formula; space group; functional; transverse speed of sound in a polycrystal [km/s]; elastic Debye temperature [K]
Cd2Mg2TeSe3; Cm; PET-OMAD-S (machine-learned potential); 1.657; 181.7